Crystal; System; Functional; Remark; Length of the Cl–Hf bond [Å]; d(Cl–Zn_surf) [Å]; Vertical distance above the highest heavy atom of the adsorbate-free surface [Å]
wurtzite ZnO(10-10) bearing 11.9 F per nm² after fluorination; Cl atom (bonded to Hf, and to Zn of the surface) of intact adsorbed HfCl4, adsorbate coverage of 0.75 per nm²; r²SCAN+rVV10; "the surface is metastable, as it has a lower form; at best metastable, as a reacted form is lower; a bond of the surface opens"; 2.42; 2.47; 0.2